Bi2Br3I3 (space group Cm), sheet, 1 layer by LDA → mean electron mass 0.41 m_e
ordered Nb$_{0.5}$Ta$_{0.5}$Si (space group Pmm2), $\mathrm{As_{Si}}$ center (next to 2 Nb, 6 Si and 4 Ta), 25% As substitution by vdW-DF → density of states within about 0.4 eV of the Fermi level 0.610 states/eV per atom
ordered WS$_{0.5}$Se$_{1.5}$ (space group C2/m), two-dimensional crystal, 1 layer thick by HSE06@PBE (remark: doubtful) → electron affinity 3.05 eV
ZrSnS$_4$(110) surface (space group Imma), 5.1 Å thick by HSE06@PBE → ionization energy 6.57 eV
Pt (space group Fm-3m) by AM05 (remark: doubtful) → density of states within about 0.4 eV of the Fermi level 1.564 states/eV per atom
Mn$_3$Sn(0001) surface (space group P6$_3$/mmc), 4.2 Å thick by PBE (remark: doubtful: it includes the strain energy of another functional's geometry) → surface energy 1.55 J/m2
SiGe$_3$H, two-dimensional crystal, chlorine replacing the outermost hydrogen by PBEsol → electron affinity 5.60 eV
SnSi$_5$ (space group Fmm2), $\mathrm{Ge_{Si}}$ center (site 6 of 7), substitution level 1/30 by PBEsol → substitution energy 0.01 eV
SnGe$_2$SSe$_2$(11$\bar{2}$0) surface (space group P3m1), 5.9 Å thick by HSE03 → ionization energy 4.63 eV
cubic strontium fluoride(110) surface (space group Fm$\bar{3}$m), 10.2 Å thick by PBEsol → mean distance to the nearest neighbour 2.435 Å, distance between the film's outermost nuclei 8.092 Å, shortest distance between two atoms 2.386 Å
LiPdGa$_2$ (space group Fm$\bar{3}$m), $\mathrm{Pb_{Ga}}$ center, substitution level 1/16 by revPBE → density of states within about 0.4 eV of the Fermi level 0.269 states/eV per atom
YScN$_2$(110) surface (space group P4/mmm), 7.1 Å thick by WC → electron affinity 2.84 eV
MgSb$_2$(010) surface (space group P2$_1$/m), 10.1 Å thick by PBEsol → surface energy 0.49 J/m2
3R-tantalum disulfide by r2SCAN (remark: doubtful: it includes the strain energy of another functional's geometry) → energy of formation -1.21 eV/atom; vs expt.: TaS2 (hexagonal): formation enthalpy -354 kJ/mol (298 K)
ordered MoS$_{1.25}$Te$_{0.75}$ (space group P3m1), $\mathrm{Ta_{Mo}}$ center (site 4 of 4), substitution level 1/16 by r2SCAN+D3(BJ) → lattice constant a 3.291 Å, lattice constant c 26.17 Å, mean distance from the doped site to its 6 nearest neighbours 2.731 Å, change in volume per atom 0.024 %
ZrSn$_2$S$_3$Se$_3$ (space group Cm), two-dimensional crystal, 1 layer thick by rev-vdW-DF2 (remark: doubtful) → ionization energy 6.01 eV
Cd4Mg3ZnTe8 (space group I-4m2) by r2SCAN → mean electron mass 0.14 m_e
MgCdZnO$_3$ (space group P3m1) by HSEsol → calculated widest gap near the Fermi level 1.789 eV, calculated gap between filled and empty levels 1.789 eV
ordered Sc$_{0.5}$In$_{0.5}$N(11$\bar{2}$0) surface (space group P3m1), 3.6 Å thick by B3LYP+D3(BJ)-ATM → calculated smallest direct gap 2.917 eV
Cd$_4$Zn$_2$S$_3$Se$_3$ (space group P3m1), $\mathrm{As_{S}}$ center (next to 1 Cd and 3 Zn), substitution level 1/9 by PBEsol (remark: doubtful: the moment doesn't fit the electron count, so bands are partly filled on this k-mesh) → net spin moment of the cell 0.556 μB, largest spin moment on one atom 0.111 μB
ordered Fe$_2$Al$_{0.5}$Ga$_{0.5}$O$_4$ (space group F$\bar{4}$3m) by PBE+U → net moment 1.29 μB/atom
In2GaSb3 (space group P3m1) by PBE (remark: doubtful) → density of states within about 0.4 eV of the Fermi level 0.066 states/eV per atom
ordered Sn$_{0.5}$Ge$_{0.5}$O$_2$ (space group Cmmm) by LDA → calculated band gap 0.97 eV
In4TeSeS2 (space group P3m1), neutral Te vacancy, 32-atom cell, from the pure elements by PBE+D3(BJ) → defect formation energy 1.30 eV
rutile ruthenium dioxide(001) surface, 7.8 Å thick by PBEsol → density of states within about 0.2 eV of the Fermi level 0.515 states/eV per atom
ordered Pb$_3$ZnS$_{1.5}$Se$_{2.5}$ (space group Pm) by r2SCAN → calculated widest gap near the Fermi level 0.975 eV, calculated gap between filled and empty levels 0.975 eV
MoReS$_4$ (space group Cm), two-dimensional crystal, 2-layer by PBE+D3(BJ) → work function 4.39 eV
GeSi$_2$N$_4$ (space group P2$_1$/m), neutral $\mathrm{V_{N}}$ center (site 2 of 4), cell size N$_{atoms}$ = 28 by PBEsol (remark: doubtful) → net spin moment of the cell 0.500 μB, largest spin moment on one atom 0.074 μB
MoPBr, two-dimensional crystal by HSE06 (remark: doubtful) → electron affinity 2.87 eV
CoNi(10$\bar{1}$0) surface (space group R$\bar{3}$m), 5.6 Å thick by PBEsol → mean distance to the nearest neighbour 2.383 Å, distance between the film's outermost nuclei 4.750 Å, shortest distance between two atoms 2.336 Å
ordered Hg$_{0.5}$Cd$_{0.5}$Se, (11$\bar{2}$0)-cut slab, ~9 Å thick by HSE03 → calculated band gap 1.65 eV
beryllium (space group P6$_3$/mmc), neutral $\mathrm{N_{i}}$ center, cell size N$_{atoms}$ = 36 by SCAN → density of states within about 0.4 eV of the Fermi level 0.091 states/eV per atom